[r2SCAN] ZrCu (P4/nmm), (102) surface: E_surf = 1.80 J/m2
[anisotropic Eliashberg theory in r²SCAN] cubic Ti8CN7 (Fm-3m, #225): anisotropic Migdal–Eliashberg critical temperature Tc calculated with r²SCAN = 7.2 K
[HSE06] monoclinic PrBiHf2O7 (praseodymium bismuth hafnium oxide) (Cc, #9) (remark: 4f levels left out): calculated lowest direct bandgap = 4.96 eV
[r2SCAN] Sc6AlB8O3 (P-3m1), (01-16) surface: E_surf = 1.79 J/m2